Calculated properties

Task: estimate the BEEF-vdW result for Al2FePd [P4/mmm, No. 123] (remark: doubtful: it includes the strain energy of another functional's geometry).
Answer: formation energy per atom -0.62 eV atom⁻¹

Q: What does DFT-PBEsol give for the (110) surface of Y5GaAl4 [P4/mmm] (5.0 Å film)?
A: The work function is 3.13 eV.

Q: What does DFT-r2SCAN give for Hf3Si [Pm-3m, No. 221]?
A: The cell length a is 4.253 angstrom, the D_calc is 12.16 g/cm^3, the average distance from each atom to its closest neighbor is 3.008 angstrom and the shortest interatomic contact is 3.008 angstrom.

Task: estimate the DFT-PBEsol result for In2N5Sc2Y [I4/mmm, No. 139].
Answer: hole effective mass (harmonic mean over directions) 0.313 m_0, Hill shear modulus 119.5 GPa, isotropic Young's modulus in the Voigt–Reuss–Hill (VRH) scheme 294.4 GPa, elastic stiffness c11 357.7 GPa and elastic stiffness c12 81.80 GPa

Task: estimate the HSE12s result for the (010) surface of Hg3Te5Zn2 [Imm2, No. 44] (11.2-Å-thick slab).
Answer: theoretical E_gap 1.59 eV

Q: What does DFT-r2SCAN give for copper on the platinum site (next to 3 Al and 5 Ru) in Al4NiPt4Ru3 [Cm, No. 8] (1 in every 12 substituted)?
A: The ΔE_sub is 1.31 eV.

Task: estimate the DFT-r2SCAN result for fluorine on the oxygen site in La5OSi3 [Fmmm, No. 69] (1 in every 4 substituted) (remark: doubtful: the cells may differ in a second way, such as a distortion that only some of them made, so their differences needn't come from the stated change).
Answer: average DOS within approximately ±0.4 eV of the Fermi level 0.788 states/eV per atom

Q: What does WC give for indium on the calcium site in Ca6MoO8 [I4/mmm, No. 139] (1 in every 12 substituted)?
A: The average DOS within approximately ±0.4 eV of the Fermi level is 0.243 states/eV per atom, the spin polarization ratio near the Fermi energy is 79.20 %, the total spin moment ms of the cell is 3.8 μ_B and the maximum local spin moment is 1.653 μ_B.

Q: What does DFT-r2SCAN give for a neutral Fe vacancy in Zr2FeNi9 [P4/mmm] (48-atom cell)?
A: The average outward displacement of the defect's nearest neighbors is -0.040 angstrom and the largest host-atom relaxation distance is 0.072 angstrom.

Q: What does DFT-PBEsol give for the (110) surface of GeRhY [Pnma, No. 62] (5.4-Å-thick slab)?
A: The theoretical E_gap is 0.00 eV.

When undoped BaO3Ti (tetragonal, P4mm) is measured, the band gap is 3.3 eV.
Q: What does r²SCAN+SOC give for scandium on the barium site in tetragonal BaO3Ti (1 in every 8 substituted)?
A: The theoretical largest energy gap near the Fermi level is 2.727 eV and the theoretical occupied-unoccupied gap is 0.000 eV.

Task: estimate the DFT-r2SCAN result for a neutral vacant lanthanum site (site 4 of 4) in CaLa9Y2 [P4/mmm, No. 123] (24-atom supercell).
Answer: average outward displacement of the defect's nearest neighbors -0.073 angstrom and largest host-atom relaxation distance 0.655 angstrom

Task: estimate the MACE-MPA-0 (machine-learned potential) result for AlIn2N4Sc [R3m, No. 160].
Answer: bulk modulus 190 GPa

Task: estimate the r²SCAN+rVV10 result for a nanosheet of AlCrSe3 [P2_1/m, No. 11] (1-layer slab).
Answer: hole effective mass (harmonic mean over directions) 0.589 m_0 and maximum local spin moment 3.045 μ_B

Q: What does DFT-r2SCAN give for the (001) surface of Mo6NbTa2W3 [Immm, No. 71] (6.7-Å-thick slab)?
A: The average DOS within approximately ±0.2 eV of the Fermi level is 0.992 states/eV per atom.

Q: What does DFT-HSE06 give for CGe7 [Imm2, No. 44]?
A: The theoretical occupied-unoccupied gap is 0.102 eV.

Task: estimate the DFT-PBEsol result for Cu substituting for Mg in MgTi2O4 [I41/amd] (1 in 4).
Answer: average DOS within approximately ±0.4 eV of the Fermi level 0.536 states/eV per atom

Task: estimate the HISS+SOC result for MoS6SnW [Cm, No. 8].
Answer: theoretical direct band gap 1.193 eV and hole effective mass (harmonic mean over directions) 1.186 m_0

Task: estimate the MACE-MPA-0 (machine-learned potential) result for ZrNb3C3 [R3m].
Answer: lowest zone-center optical phonon frequency (negative if imaginary) 77.06 cm^-1

Task: estimate the DFT (LDA) result for Sn2Te3 [C2/m, No. 12].
Answer: theoretical E_gap 0.00 eV

Task: estimate the DFT (LDA) result for Mo2V2S3Se5 [Pm].
Answer: average DOS within approximately ±0.4 eV of the Fermi level 0.554 states/eV per atom

Task: estimate the DFT (LDA) result for arsenic on the oxygen site (site 2 of 3) in Ca3MgO4 [Pmmm, No. 47] (1 in every 16 substituted).
Answer: theoretical largest energy gap near the Fermi level 2.126 eV and theoretical occupied-unoccupied gap 0.000 eV

Task: estimate the DFT-PBEsol result for Ge substituting for In in AuCu4In [F-43m] (1 in 4).
Answer: ΔE_sub 0.68 eV

Task: estimate the PBEsol+DMFT result for a neutral vacant tantalum site (11-fold site) in BRuTa [Pmma, No. 51] (36-atom supercell).
Answer: maximum long-time d-shell magnetic moment in the paramagnetic phase 0.102 μ_B and largest instantaneous d-shell moment m_inst 1.514 μ_B